First-principles data

With PET-OMat-S (machine-learned potential), we obtain for TbPtP in F-43m, No. 216 (remark: without LO-TO splitting) a highest-frequency Γ mode without LO–TO splitting of 185 cm^-1.

Calculations on Cu3NbO4 in I-42m, No. 121 with DFT (PBEsol) (remark: without LO-TO splitting) yield a highest-frequency Γ mode without LO–TO splitting of 682 cm^-1.

Calculations on IrRu4Ni3 in P2/m, No. 10 with MACE-MPA-0 (machine-learned potential) (remark: without LO-TO splitting) yield a highest-frequency Γ mode without LO–TO splitting of 201 cm^-1.

With MACE-MPA-0 (machine-learned potential), we obtain for BaPbSnBiO6 in F-43m, No. 216 (remark: without LO-TO splitting) a highest-frequency Γ mode without LO–TO splitting of 664 cm^-1.

Calculations on VAu3 in Pm-3m, No. 221 with DFT (PBEsol) (remark: without LO-TO splitting) yield a highest-frequency Γ mode without LO–TO splitting of 175 cm^-1.

Calculations on Li2HfBr6 in P-31m, No. 162 with r2SCAN+D3(BJ) (remark: without LO-TO splitting) yield a highest-frequency Γ mode without LO–TO splitting of 281 cm^-1.

With PET-OMat-S (machine-learned potential), we obtain for Zr4PtSi4 in C2/m, No. 12 (remark: without LO-TO splitting) a highest-frequency Γ mode without LO–TO splitting of 413 cm^-1.

With PET-OMat-S (machine-learned potential), we obtain for KCuH3 in I4/mmm (remark: without LO-TO splitting) a highest-frequency Γ mode without LO–TO splitting of 1628 cm^-1.

Calculations on Ta4IrCu3 in Pmmm, No. 47 with DFT (PBEsol) (remark: without LO-TO splitting) yield a highest-frequency Γ mode without LO–TO splitting of 213 cm^-1.

Calculations on Rb2LiScH6 in Fm-3m, No. 225 with MACE-MPA-0 (machine-learned potential) (remark: without LO-TO splitting) yield a highest-frequency Γ mode without LO–TO splitting of 1158 cm^-1.

Calculations on Ga2SSe2 in Cc, No. 9 with r2SCAN meta-GGA (remark: without LO-TO splitting) yield a highest-frequency Γ mode without LO–TO splitting of 391 cm^-1.

Calculations on ZnSc2GeO6 in P-3m1, No. 164 with rev-vdW-DF2 (remark: without LO-TO splitting) yield a highest-frequency Γ mode without LO–TO splitting of 691 cm^-1.

Calculations on La6HfNbBi10 in P-31m, No. 162 with PET-OMAD-S (machine-learned potential) (remark: without LO-TO splitting) yield a highest-frequency Γ mode without LO–TO splitting of 150 cm^-1.

With PET-MAD-S 1.6 (machine-learned potential), we obtain for Au8Zn2Tl in C2/m, No. 12 (remark: doubtful: it relaxed to a cell whose proportions differ from the given one's by over 8%; without LO-TO splitting) a highest-frequency Γ mode without LO–TO splitting of 182 cm^-1.

With EAM (force field), we obtain for Co3Pt2Pd2Ni in P-4m2, No. 115 (remark: without LO-TO splitting) a highest-frequency Γ mode without LO–TO splitting of 258 cm^-1.

With MACE-MPA-0 (machine-learned potential), we obtain for Au2Pt7 in P-31m, No. 162 (remark: without LO-TO splitting) a highest-frequency Γ mode without LO–TO splitting of 145 cm^-1.

Calculations on Li4NI in P4/nmm with rev-vdW-DF2 (remark: without LO-TO splitting) yield a highest-frequency Γ mode without LO–TO splitting of 712 cm^-1.

With rVV10, we obtain for C5H7N11O6 in P-1 (at 2 GPa) (remark: without LO-TO splitting) a highest-frequency Γ mode without LO–TO splitting of 3404 cm^-1.

With PET-OMAD-S (machine-learned potential), we obtain for NbW2Pt2Al4 in C222, No. 21 (remark: without LO-TO splitting) a highest-frequency Γ mode without LO–TO splitting of 371 cm^-1.

With PET-MAD-S 1.6 (machine-learned potential), we obtain for IrAgS4 in P2/m, No. 10 (remark: without LO-TO splitting) a highest-frequency Γ mode without LO–TO splitting of 435 cm^-1.

With r2SCAN meta-GGA, we obtain for UCu5 in F-43m, No. 216 (remark: without LO-TO splitting) a highest-frequency Γ mode without LO–TO splitting of 323 cm^-1.

Calculations on FeRh4ZnIn2 in P4/mmm, No. 123 with rVV10 (remark: without LO-TO splitting) yield a highest-frequency Γ mode without LO–TO splitting of 225 cm^-1.

Calculations on AuAlS2 in I-42d with PET-OMat-S (machine-learned potential) (remark: without LO-TO splitting) yield a highest-frequency Γ mode without LO–TO splitting of 429 cm^-1.

With MACE-MPA-0 (machine-learned potential), we obtain for Nb3Mo13 in Amm2 (remark: without LO-TO splitting) a highest-frequency Γ mode without LO–TO splitting of 256 cm^-1.